DFT results

We ran HISS on FLaO₃Se (space group #11) and found that its volume is 19.5 Å^3/atom.